DFT results

| Formula | Space group | Method | Remark | Share of the lattice thermal conductivity that is tunnelling between modes in HSE06 at 300 K [%] | Ratio of the best direction's lattice thermal conductivity to the worst's at 300 K by the Boltzmann equation in HSE06 | Lattice thermal conductivity in its worst direction at 300 K by the Boltzmann equation in HSE06 [W/(m K)] | Mean width of the phonons, as a share of their frequency, in HSE06 at 300 K [%] | Mean lattice thermal conductivity at 300 K by the Boltzmann equation in HSE06 [W/(m K)] |
|---|---|---|---|---|---|---|---|---|
| TlPbCuSiO₄ | P2₁ | Boltzmann equation in the hybrid HSE06 | relaxed again to a volume 9% larger than its try's | 48 | 1.83 | 0.32 | 6.0 | 0.47 |